Computed values

[r²SCAN] amorphous Ga-Zn-O with Ga:Zn = 1:5, O atom (bonded to 1 Ga and 3 Zn; 2.68 Å from the defect) at interstitial H (charge -1; as H on metal; nearest metals Zn at 1.7 Å, Ga at 1.8 Å, Zn at 2.2 Å, Zn at 3.0 Å and Zn at 3.1 Å) (remark: such values missed their lab check; a learned potential made the glass; usually not the lowest form at this charge): ¹⁷O C_Q = 2.66 MHz, ηQ = 0.52